DFT results

Compound; Symmetry; System; Functional; Remark; Result
clean (110) surface of tungsten; -; "reaction HfCl4 → HfCl3* + Cl* at a full inhibitor layer of 1,3-diisopropylimidazol-2-ylidene (bound by IiPr → C9H15N2* + ½ H2; 1.3 per nm²), 1.48 nm² cell"; r²SCAN+rVV10; -; "reacting Hf-Cl distance at the transition state 2.76 Å; reacting Cl-W distance at the transition state 3.29 Å"
layered hexagonal (held flat) AlN with Sc on 20.8% of the cation sites; -; stress-free, one quasi-random Al38Sc10N48 cell; r²SCAN+rVV10; -; "effective number of nearest neighbors of Al 4.6; mean bond length at Al sites 1.965 Å; effective number of nearest neighbors of Sc 4.9; mean bond length at Sc sites 2.094 Å; effective number of nearest neighbors of N 4.6; mean bond length at N sites 1.987 Å"
4H-SiC; No. 186; point defect F_{i}, 4H polytype, charge +1, atom: C with 1 F at 1.50 Å and 3 Si at 1.86 to 1.88 Å, 1.5 Å from the defect; PBEsol ΔSCF on r²SCAN geometries; such values missed their lab check; "C 1s binding energy shift with respect to the corresponding site in the pristine bulk 2.39 eV; C 1s BE shift referenced to the mean over C sites in the pristine host 2.42 eV"
superlattice of alternating rutile TiO2 and HfO2 layers in the (110) orientation; -; 3 and 1 cation planes in turn, stress-free, space group Pm; r²SCAN+rVV10; "not checked against measurements; the rutile cell can't hold a distortion that may lower it"; "effective number of neighbours coordinating hafnium 6; largest hafnium shift from the ideal position 0.01 Å; largest oxygen shift from the ideal position 0.11 Å"
Ta in place of one Si atom 4.5 Å below the Si-terminated hexagonal MoSi2(10-11) surface; -; -; r²SCAN+rVV10 on rescaled rev-vdW-DF2 geometries; the same calculation in rev-vdW-DF2 missed its lab check on pure metals; energy to replace one silicon atom with tantalum using the elemental solids as reservoirs 1.77 eV
isolated Ir(ads) on biaxially strained Ta(110) (ε = −3%, compressive); -; -; RPBE; not checked against measurements; minimum activation energy for surface diffusion by hopping 0.722 eV
an SnS-type monolayer of SnS in its polar form; -; doped by two symmetric gates, carriers at 300 K, atoms held fixed; LDA; "not checked against measurements; rough if the carriers fill a light pocket"; "E_F − E_V at p = 10×10¹³ cm⁻² -196 meV; E_F − E_V at p = 3×10¹³ cm⁻² -103 meV; E_F − E_V at p = 1×10¹³ cm⁻² -30 meV; Fermi level (CBM set to zero) when doped with 1×10¹³ electrons per square centimetre 13 meV; Fermi level (CBM set to zero) when doped with 3×10¹³ electrons per square centimetre 78 meV"
pristine aluminum (111) substrate; -; Hf atom (bonded to 4 N, and to 2 Al of the surface) of intact adsorbed Hf(NMe2)4, coverage 0.91 per nm²; r²SCAN ΔSCF on r²SCAN+rVV10 geometries; "not checked against measurements; less sure for a transition metal in a compound"; "core-level Hf 4f7/2 binding-energy shift (relative to Hf bonded to 4 N in gaseous Hf(NMe2)4, after adding the adsorbate-free surface's work function) -0.32 eV; initial-state part of the Hf 4f7/2 shift (relative to Hf bonded to 4 N in gaseous Hf(NMe2)4, after adding the adsorbate-free surface's work function) 2.13 eV; final-state (screening) part of the Hf 4f7/2 shift (relative to Hf bonded to 4 N in gaseous Hf(NMe2)4, after adding the adsorbate-free surface's work function) -2.45 eV"
NH2 adsorbed on the Mo(110) surface at an ethylbenzene precoverage of 1.7 nm⁻²; -; 1.75 nm² cell, PhEt: ethylbenzene; RPBE//rev-vdW-DF2; "the same calculation in rev-vdW-DF2 missed its lab check on clean surfaces; the search may have missed a lower arrangement of the layer"; formation energy relative to NH3(g) and H2(g) -0.46 eV
the reaction Ir(PF3)2* → Ir(PF3)* + PF3* on Ir(111); -; -; r²SCAN+rVV10//rev-vdW-DF2; "the same calculation in rev-vdW-DF2 missed its lab check; the saddle has no imaginary mode on a rigid slab"; reaction barrier measured from the adsorbed reactant 0.38 eV
reaction Ru(cymene)(chd)* → Ru(cyclo[C(CH(CH3)2)CHCHC(CH2)CHCH])(chd)* + H* on Ru(0001) precovered with 3.8 NH per nm²; -; 1.59 nm² cell, chd: 1,3-cyclohexadiene, cymene: p-cymene; r²SCAN+rVV10//rev-vdW-DF2; "the same calculation in rev-vdW-DF2 missed its lab check on clean surfaces' barriers; any barrier to entering the layer is left out"; transition-state energy referenced to the vapour-phase reactant -1.13 eV
electron-impact fragmentation of VO2F gas into the cation VOF⁺ and the atomic anion O⁻; -; -; B2GP-PLYP-D3(BJ)//ωB97X-D3(BJ); not checked against measurements; 0 K thermochemical limit for the reaction 13.39 eV
diamond cubic Si; Fd-3m; S on Si's site, net spin 1 μB at charge +1 and 0 μB at charge 0; DD-r²SCAN; such values missed their lab check; "reorganization energy in charge state +1, from the optimized geometry of charge state 0 0.02 eV; Huang–Rhys factor for lattice relaxation after the charge-state change 0 → +1, evaluated in charge state +1 0.54; ħΩ (charge +1, +1/0 configuration coordinate) 37 meV; reorganization energy in charge state 0, from the optimized geometry of charge state +1 0.02 eV; Huang–Rhys factor for lattice relaxation after the charge-state change +1 → 0, evaluated in charge state 0 0.54; ħΩ (charge 0, +1/0 configuration coordinate) 37 meV"
gaseous ScS; -; name: scandium monosulfide; ωB97M-V//ωB97X-D3(BJ); not checked against measurements; "vertical ionization energy 6.56 eV; adiabatic ionization energy 6.54 eV; vertical EA 1.60 eV; adiabatic electron affinity (EA_a) 1.66 eV; vertical detachment energy of the anion 1.69 eV"
amorphous SiO2 with 4.1 OH/nm²; -; "band of the Hf-N stretch of N bonded to two C and Hf (mixed with the rock of CH3 bonded to C; skeletal bend at N bonded to two C and Hf; the higher in wavenumber of 2 such; one mode per cell) at the reacting site before the step O-H* + O-Hf(NEtMe)3* → (O)2Hf(NEtMe)2* + HNEtMe (earlier: Hf(NEtMe)4 binds at O-H and loses NEtMe as HNEtMe), 1.5 nm² cell"; rev-vdW-DF2; "not checked against measurements; one small patch, and a learned potential made the glass"; out-of-plane IR intensity per cell 13 km/mol
RhSi; Pnma; interstitial B, another low site, B next to 3 Rh and 4 Si, 1.66 Å from the nearest ideal Rh site; r2SCAN; -; "net Bader charge of boron 0.03 e; Bader atomic volume of boron 7.0 Å3"
product complex of the gas-phase ligand exchange MoF6 + Al(N(CH3)2)3 → Mo(N(CH3)2)F5 + Al(N(CH3)2)2F; -; singlet; ωB97M-V//ωB97X-D3(BJ) (ωB97X-V for some structures); not checked against measurements; ΔH(298 K) relative to separated reactants -199.8 kJ/mol
Sn-doped 4H-SiC (P6₃mc, 1.56% of C sites substituted, 7.6×10²⁰ cm⁻³); -; periodic array of neutral dopants, site beside 4 Si (hexagonal), at the undoped r2SCAN lattice, site symmetry 3m, no spin-orbit coupling; LAK on r²SCAN geometries; "not checked against measurements; another form is close in energy, and other methods may prefer it"; dopant scattering strength for electrons 0.00 eV from the band edge at scattering vector 1.18 Å⁻¹, as rms matrix element times cell volume 120 eV Å³
tetragonal La3Nb2N6; No. 139; r2SCAN structure; LAK + Boltzmann transport with a constant mean free path; "the same calculation in r2SCAN missed its lab check; so anisotropic that a polycrystal's value can lie far from the mean; numerically unsure, as it hardly conducts in one direction"; "ordinary R_H at 295 K (H ∥ a, low-field limit, negative if electron-like) -18.8 ×10⁻¹⁰ m³/C; ordinary Hall coefficient R_0 in the low-field limit (T = 295 K, H ∥ c, negative for electrons) -10.5 ×10⁻¹⁰ m³/C; direction-averaged ordinary low-field Hall coefficient R_H at 295 K (negative for electrons) -16.0 ×10⁻¹⁰ m³/C"
the gas-phase ion-pair formation e⁻ + Al(iPr)Cl → Al(iPr)⁺ + Cl⁻ + e⁻; -; -; CCSD(T)//ωB97X-D3(BJ); not checked against measurements; 0 K thermochemical limit for the reaction 7.42 eV
amorphous In-Ga-Zn-O (In:Ga:Zn = 5:1:3); -; "H atom (neighbours Zn at 1.69 Å (which has 4 O), In at 2.20 Å (5 O); nearest O at 2.42 and 2.42 Å) with the most spin in its sphere at interstitial H (charge 0; as H on metal; nearest metals Zn at 1.7 Å, In at 2.2 Å, Zn at 2.6 Å, Ga at 3.0 Å and Ga at 3.2 Å)"; HSE06 on r²SCAN geometries; "a learned potential made the glass; the structure isn't a minimum in HSE06; this form is never the stable one in HSE06"; "isotropic hyperfine coupling a_iso(¹H) 943 MHz; weakest principal hyperfine coupling to the hydrogen-1 nucleus 939 MHz; second-strongest principal hyperfine coupling to the hydrogen-1 nucleus 943 MHz; largest-magnitude eigenvalue of the ¹H hyperfine matrix 947 MHz"
β-phase Si3N4 (0001) surface with areal densities of 6.0 NH2/nm² and 6.0 NH/nm²; -; "band of the rock of NH2 bonded to Si (the highest in wavenumber of 3 such; one mode per cell) at the reacting site after the step N-H* + Hf(NEtMe)4 → N-Hf(NEtMe)3* + HNEtMe, 1.5 nm² cell"; PBEsol; "such values missed their lab check in r2SCAN+rVV10; the product may have lower forms"; ω_harm 906 cm^-1
gaseous SH(OMe); -; name: hydrido(methoxo)sulfur; r²SCAN-D4//ωB97X-D3(BJ); not checked against measurements; "vertical ionization energy 9.40 eV; adiabatic ionization energy 8.65 eV; adiabatic electron affinity (EA_a) 0.57 eV; vertical detachment energy of the anion 2.32 eV"
a-Al2O3/ZnO(11-20); -; mean line of the regular O atoms inside the ZnO in a stack; PBEsol on HSE06 geometries; one small model of the interface; SD of the initial-state O 1s CLS over atomic sites 0.04 eV